Calculated properties

According to HSE06, ordered Ba0.5Ca0.5Te [P4/nmm, no. 129] has a calculated Eg^dir of 2.11 eV.